Crystal	Symmetry	Functional	Remark	Result	measured
RbZn2(BO3)Br2	#155	r²SCAN	-	net magnetic moment 0.00 μB per atom	-
Hf4SnB4S	P-6m2	r²SCAN	-	bulk modulus 183 GPa	-
Ba3Cd2O3S2	#160	r²SCAN+rVV10	-	formation energy -2.08 eV per atom	-
Zr5Ir6Ge6	Im-3m	GGA-PBE	-	formation energy -0.71 eV per atom	-
Ca4MnO5	#166	r²SCAN+U	-	volume 13.2 Å³ per atom	-
Rb2Co2O5	C2/m	r²SCAN+U	-	density 3.86 g/cm³	-
ScTaCo4Sn2	#123	r²SCAN	-	lead of parallel spins with both orders on one structure 119.6 meV per magnetic atom; change of the lead of parallel spins for each 1% more volume -2.43 meV per magnetic atom; excess volume of parallel spins over the opposed order -0.79 %; size of the moments with parallel spins over that in the opposed order 0.99	-
ErPdSb	#216	GGA-PBE	-	volume 23.6 Å³ per atom	-
Cs5VP2Br2	#131	r²SCAN	-	volume 39.0 Å³ per atom	-
NaScS2	#166	r²SCAN	-	shear modulus 38.8 GPa; Young's modulus 95 GPa	-
TiMnB	#62	r²SCAN	-	net magnetic moment 0.00 μB per atom	-
CaCuFe2O5	#11	r²SCAN	-	volume 10.5 Å³ per atom	-
sodium barium orthovanadate	#156	HSE	-	calculated band gap 5.31 eV	-
Heusler Rh2MnGe	#225	r²SCAN	-	largest atomic moment 3.87 μB; magnetisation 1.06 T; size of the spin polarisation at Fermi level 83 %; lead of parallel spins over the best other order 145 meV per magnetic atom	saturation moment per atom 1.07 μB (L21, spontaneous magnetisation at 4.2 or 5 K)
NaCuSe	P63/mmc	HSE06+D3	without LO-TO splitting	highest zone-center phonon frequency 232 cm⁻¹	-
Ta2ReIr	#225	r²SCAN	-	formation energy -0.39 eV per atom	-